Simulation summary

Formula & Case & Theory & Remark & Result \\
\hline
amorphous SiO2 with 4.1 OH per nm², carrying the product of O-H* + Ru(PhEt)(Et-chd) → O-Ru(PhEt)(Et-chd·H)* & reaction Ru(PhEt)(Et-chd·H)* + H2 → RuH(PhEt)(Et-chd·H)* + H* (with that H on an atom that held the fragment), 1.45 nm² cell & optB88-vdW//r2SCAN+rVV10 & not checked against measurements; a lower path may exist; one patch of a glass that a learned potential made; other bonds change too; the precursor's own reaction is doubtful; the saddle may be that of another motion; the slab has a lower form & activation barrier relative to the adsorbed state 0.80 eV; transition-state energy relative to the separated reactants 0.69 eV \\
Si(110) surface with its remaining dangling bonds terminated by H & reaction Si2H6(g) → Si2H5* + H* (dissociative adsorption) at two bonded surface atoms (bare Si and bare Si), A = 1.25 nm² per surface cell & r2SCAN+rVV10 & this method missed its lab check on barriers & E$_{a}$ from the adsorbed state 0.30 eV; transition-state energy relative to the separated reactants -0.21 eV; reverse activation barrier E$_{a}$(rev) 2.23 eV; max(E$_{j}$ − E$_{i}$) over all states i and later states j of the reaction path 0.30 eV \\